| crystal | symmetry | case | theory | remark | result |
|---|---|---|---|---|---|
| orthorhombic zirconium titanium tantalum germanide (ZrTi3Ta4Ge4) | No. 38 | - | SOGGA11 | - | formation energy from the elements -0.63 eV/atom |
| cubic chromium silicide (Cr3Si) | No. 223 | Na_{Si} center, 1 in 8 | r2SCAN | - | unit-cell parameter a 4.501 Å; ⟨d_NN⟩ (dopant site, 12-fold coordination) 2.581 Å; per-atom volume change ΔV/V_0 1.456 % |
| tetragonal Y-Zn-Ga compound YZn2Ga2 | No. 129 | - | SevenNet-0 (machine-learned potential) | without LO-TO splitting | ω_max(Γ) 239 cm-1 |
| monoclinic manganese tin sulfide (Mn2SnS6) | No. 12 | V_{S}[0] center (next to 1 Mn and 2 Sn), 27-atom cell | r2SCAN+rVV10 | - | net μ_spin per cell 18 Bohr magnetons; highest spin moment of any atom 3.632 Bohr magnetons |
| orthorhombic ordered NbAs0.375P0.625 | No. 35 | V_{Nb}[0] center (site 3 of 5), 32-atom cell | r2SCAN+SOC | - | DOS within ~0.4 eV of E_F 0.402 states/eV per atom |
| monoclinic In3GaBP2As3 | No. 5 | - | r2SCAN | - | ρ 5.176 g/cm^3; mean distance to the closest neighbouring atom 2.369 Å; unit-cell parameter a 5.610 Å; b-axis lattice constant 28.69 Å; unit cell dimension c 5.674 Å; ∠(a, c) of the conventional cell 90.26 deg |
| MgHfNi2Bi2 | I-42d | (110) surface, 8.7 Å film | optB88-vdW | - | E_vac − E_F 3.84 eV |
| Ba2NiPtO6 | P3m1 | - | r2SCAN | doubtful | formation energy from the elements -1.86 eV/atom |
| monoclinic hafnium zirconium tungsten carbide (Hf2ZrW3C6) | No. 12 | - | r2SCAN | - | unit-cell parameter a 16.48 Å; b-axis lattice constant 3.173 Å; unit cell dimension c 5.513 Å |
| SrPdTe | P63/mmc | neutral Pd vacancy, 24-atom cell | HISS | - | calculated maximum gap around the Fermi energy 1.077 eV; calculated electronic gap between occupied and empty levels 1.077 eV |
| tetragonal samarium rhodium germanide (SmRh2Ge2) | No. 139 | - | HSE06 | - | calculated E_g 0.00 eV |
| orthorhombic Pd-Ni-In compound Pd6NiIn5 | No. 71 | (0 0 1) face, 12.9 Å film | BEEF-vdW | doubtful: it includes the strain energy of another functional's geometry | surface energy σ 0.69 J/m2 |